DFT results

W-decorated Σ9 (114)[1-10] symmetric tilt grain boundary in fcc Ir, solute concentration per unit boundary area: 0.8 nm⁻²
functional: DFT (PBEsol)
remark: the same calculation in r2SCAN missed its lab check; a lower structure may exist
segregation energy at the most favorable segregation site, referenced to the lowest-energy bulk Ir site (negative means segregation is favorable): -0.46 eV